Computed values

DFT (PBE) gives TiPdSi2(010) surface (space group P2_1/m, #11) (7.1 Å slab) an average nearest-neighbor distance of 2.440 Å, a film thickness measured between the outermost atomic centers of 5.619 Å and a closest atom–atom distance of 2.339 Å.